| formula | symmetry | case | theory | remark | highest zone-center phonon frequency [cm-1] |
|---|---|---|---|---|---|
| Sc4CS3 | Cmmm | - | PET-MAD-S 1.6 (machine-learned potential) | without LO-TO splitting | 465 |
| Ag3Tl2BiO6 | C2/m | +1.6% biaxial strain in the (100) plane | GGA-PBEsol | without LO-TO splitting | 519 |
| Ba3Be2As4 | C2/m | - | GGA-PBEsol | without LO-TO splitting | 430 |
| Ba3STe2 | #164 | - | DFT-LDA | without LO-TO splitting | 188 |
| LaZn2P2 | #139 | same cell size and shape as LaCu2P2 | HSE06 hybrid DFT | without LO-TO splitting | 315 |
| BeZnSe2 | #26 | - | r2SCAN meta-GGA | without LO-TO splitting | 518 |
| Mg3Se2Te | #119 | - | PET-OMat-S+D3(BJ) (machine-learned potential) | without LO-TO splitting | 313 |
| ZrZnSn2 | #123 | under an applied pressure of 1.5 GPa | HSE06 hybrid DFT | without LO-TO splitting | 191 |
| Ba2Tl2O5 | #46 | (001) biaxial strain, ε_∥ = +2.4%, ε_⊥ = 0 | PET-MAD-S 1.6 (machine-learned potential) | without LO-TO splitting | 573 |
| Y2ScAlS6 | #146 | - | GGA-PBEsol | without LO-TO splitting | 345 |
| Cd3HgSTe3 | #156 | - | r2SCAN meta-GGA | without LO-TO splitting | 264 |
| RaCd2Sb2 | #164 | - | r2SCAN meta-GGA | without LO-TO splitting | 131 |
| NbPtCu4 | F-43m | +1.6% biaxial strain in the (110) plane, other dimensions held | r2SCAN meta-GGA | without LO-TO splitting | 358 |
| Na2SnF6 | P-31m | - | PET-MAD-S 1.6 (machine-learned potential) | without LO-TO splitting | 570 |
| Nb2WCN2 | Amm2 | +4.5% shear strain between [010] and [001] | r2SCAN meta-GGA | without LO-TO splitting | 638 |
| GaAsSe4 | P-42c | - | r2SCAN+D3(BJ) | without LO-TO splitting | 317 |